crystal & space group & method & static dielectric constant \\
\hline
Li2MgGeSeS3 & P1 & DFT-PBEsol & 7.4 \\